Q: What does HSE give for near-interface V_O, a-Al2O3 on bixbyite In2O3(001) (site in the amorphous Al2O3 film, 3.0 Å off interface 1, CN = 3 (Al)) (remark: one site in one model; one charge is only metastable; not converged with the cell's size; a lower structure may be missing; this method missed its lab check; includes rebonding)?
A: The vertical level above valence band of bixbyite In2O3 (charge +1 to +2) is 0.90 eV, the reorganisation energy released in charge state +2 after vertical charge transition from +1 is 4.44 eV and the mass-weighted atomic displacement on charge capture or emission, ΔQ (+2/+1) is 18.7 amu^½ Å.